DFT results

HfSnS2Se2, sheet
functional: vdW-DF-cx
E_vac − EF: 5.96 eV

hexagonal InAlO3 (P6_3/mmc, no. 194), biaxial ε∥ = -0.75%, (0001) plane
functional: LAK
computed E_gap: 3.25 eV

monoclinic Fe6ZnGe (P2/m, no. 10)
functional: DFT-PBE
computed E_gap: 0.00 eV

PbSi2C3 (P3m1)
functional: revTPSS
cell volume per atom: 12.8 Å³/atom

NiAs-type TiS, uniaxially strained by +3% along [11-20]
functional: DFT-PBEsol
min. optical phonon freq. at Γ (imag. as negative): 247.3 cm-1

trigonal ordered Ga0.5Al0.5N (P3m1, no. 156)
functional: rSCAN
computed E_gap: 3.32 eV

tetragonal NaMn2InTe4 (I-42m, no. 121)
functional: DFT-HSE06
magnetic moment: 0.00 μB/atom

tetragonal HfCo2Si2 (I4/mmm, no. 139)
functional: DFT-PBE
cell volume per atom: 13.3 Å³/atom